First-principles data

Crystal, Symmetry, System, Functional, Remark, Ionization potential (IP) [eV]
Ge2Si10H3, -, "isolated sheet, with F for the outermost H", HSE06, -, 7.21
rhombohedral NdOF, R-3m, "(11-20) surface, 3.9 Å film", PBEsol, -, 3.19
Ba2MgSO6 (110) surface, Fm-3m, 11.0 Å film, optB88-vdW, -, 4.77
WMoSSe3, -, "neutral Se vacancy defect (site 1 of 3) in a sheet, 36-atom cell", optB88-vdW, doubtful, 5.76
Sb2SSe2, R3m, "isolated sheet, 1 layer", HSE06+D3, doubtful, 6.16
Ag2HgGeSe2Te2 (110) surface, Fmm2, 12.3 Å film, PBEsol, "doubtful: the cells may differ in a second way, such as a distortion that only some of them made, so their differences needn't come from the stated change", 5.46
As2OS2, P1, "sheet, 1 layer", rVV10, -, 5.77
HgGa4P4Se (11-20) surface, R3m, 7.8 Å film, optB88-vdW, -, 5.53
Si2CGe (100) surface, C2, 6.9 Å film, rMS-RPBEl, -, 4.83
TlCdBr3 (001) surface, Pnma, 22.8 Å film, r²SCAN, -, 6.46
CaYAgS3, P21/m, "(100) surface, 7.3 Å film", r²SCAN+SOC, -, 5.07
ordered Sr0.5Ca0.5O (110) surface, P4/mmm, 22.3 Å film, r²SCAN+D3(BJ)-ATM, -, 3.77
orthorhombic-I HfO2, Pbca, "(010) surface, 15.0 Å film", r²SCAN, -, 7.41
InBiSe2 (11-20) surface, R3m, 8.4 Å film, r²SCAN, -, 4.81
Mg2CdS2Se (100) surface, Cmc2_1, 12.3 Å film, optB86b-vdW, -, 6.25
SiAsS, -, "neutral As vacancy in a sheet, 36-atom cell", HSE06, -, 5.30
BaMg2O3 (100) surface, Immm, 8.9 Å film, HSE06, -, 5.10
CrAsTe (100) surface, Pca2_1, 9.4 Å film, HSE06, -, 5.27
MgCdO2, Pmmn, "(001) surface, 12.8 Å film", r²SCAN+rVV10, -, 5.05
Sc2InAlN4 (110) surface, P4/mmm, 6.7 Å film, r²SCAN+D3(BJ)-ATM, -, 3.99
iron(II) pyrophosphate (010) surface, P2_1/c, 9.8 Å film, HSE06, -, 6.14
hafnium disulphide, -, isolated sheet, PBEsol, -, 6.30
Al5P2Sb3, I-4m2, "(100) surface, 8.3 Å film", r²SCAN, -, 5.07
ZnSeF (100) surface, C2, 6.8 Å film, PBEsol, -, 6.43
CaBi2O4 (010) surface, Fdd2, 8.9 Å film, PBEsol, -, 4.93
Sr2GeN2, Cmce, "(110) surface, 9.7 Å film", r²SCAN+rVV10, -, 2.75
MgAg2GeO4 (100) surface, I-4, 10.0 Å film, PBEsol, -, 6.05
CaMgGe, Pnma, "(001) surface, 8.3 Å film", LDA, -, 2.63
RbNa2TaSe4 (100) surface, I-42m, 11.3 Å film, r²SCAN, -, 6.02
SrSiAs2O8, -, "slab model of the (100) surface, about 12 Å thick (on the ordered crystal's own axes), with Se for the outermost O", HISS, -, 7.29
Ga2AlBAs4 (11-20) surface, R3m, 3.9 Å film, PBEsol, -, 5.45
Ba3GeO, Pnma, "(100) surface, 7.5 Å film", HSE06, -, 1.91